Compound	Space group	Case	Method	Result
GeWO₄	C2/c, monoclinic	-	the Bethe-Salpeter equation (on r2SCAN's bands)	Bethe-Salpeter binding energy Eb of the first singlet exciton 0.533 eV; E(first bright exciton) − E(S1) 0.000 meV; total oscillator strength of the lowest bright exciton 2.28 per nm³; polarization-maximized oscillator strength of the lowest bright excitonic transition 6.8 per nm³; E(S1) − E(T1) 120.5 meV
KP2N3F2	P31m	gap: G0W0	the Bethe-Salpeter equation (on r2SCAN's bands)	Bethe-Salpeter binding energy Eb of the first singlet exciton 1.657 eV; E(first bright exciton) − E(S1) 320 meV; energy of the first non-dark singlet exciton relative to the lowest singlet 320 meV; total oscillator strength of the lowest bright exciton 8.74 per nm³; polarization-maximized oscillator strength of the lowest bright excitonic transition 13.1 per nm³; E(S1) − E(T1) 152.1 meV
vacancy-ordered double perovskite thallium zirconium chloride	Fm3̄m, cubic	-	the Bethe-Salpeter equation (on r2SCAN's bands)	Bethe-Salpeter binding energy Eb of the first singlet exciton 1.217 eV; E(first bright exciton) − E(S1) 300 meV; total oscillator strength of the lowest bright exciton 1.90 per nm³; E(S1) − E(T1) 189.3 meV
glauberite sodium calcium sulfate	-	gap: G0W0	the Bethe-Salpeter equation (on r2SCAN's bands)	Bethe-Salpeter binding energy Eb of the first singlet exciton 1.282 eV; E(first bright exciton) − E(S1) 102 meV; energy of the first non-dark singlet exciton relative to the lowest singlet 11 meV; total oscillator strength of the lowest bright exciton 0.15 per nm³; polarization-maximized oscillator strength of the lowest bright excitonic transition 0.4 per nm³; E(S1) − E(T1) 205.4 meV
wolframite-type zinc molybdate	-	-	the Bethe-Salpeter equation (on r2SCAN's bands)	Bethe-Salpeter binding energy Eb of the first singlet exciton 0.403 eV; E(first bright exciton) − E(S1) 0.000 meV; total oscillator strength of the lowest bright exciton 0.52 per nm³; polarization-maximized oscillator strength of the lowest bright excitonic transition 1.6 per nm³; E(S1) − E(T1) 109.2 meV
sodium bichromate	C2/m, monoclinic	-	the Bethe-Salpeter equation (on r2SCAN's bands)	Bethe-Salpeter binding energy Eb of the first singlet exciton 2.775 eV; E(first bright exciton) − E(S1) 697 meV; total oscillator strength of the lowest bright exciton 0.67 per nm³; E(S1) − E(T1) 371.7 meV
Ba2TiS4	Pnma	-	the Bethe-Salpeter equation (on r2SCAN's bands)	Bethe-Salpeter binding energy Eb of the first singlet exciton 0.414 eV; E(first bright exciton) − E(S1) 5 meV; energy of the first non-dark singlet exciton relative to the lowest singlet 5 meV; total oscillator strength of the lowest bright exciton 0.39 per nm³; polarization-maximized oscillator strength of the lowest bright excitonic transition 1.2 per nm³; E(S1) − E(T1) 233.7 meV
Rb6OSe2	P-3	-	the Bethe-Salpeter equation (on r2SCAN's bands)	Bethe-Salpeter binding energy Eb of the first singlet exciton 0.579 eV; E(first bright exciton) − E(S1) 0.000 meV; total oscillator strength of the lowest bright exciton 0.23 per nm³; polarization-maximized oscillator strength of the lowest bright excitonic transition 0.3 per nm³; E(S1) − E(T1) 38.8 meV